Simulation summary

| crystal | theory | work of separation W_sep [J m-2] | minimum interfacial distance [Å] | contact potential difference Φ(NiSi₂) − Φ(Sb₂Te) [eV] |
|---|---|---|---|---|
| NiSi₂(111) grown on Sb₂Te(0001) | r2SCAN+rVV10 | 0.67 | 2.67 | 0.32 |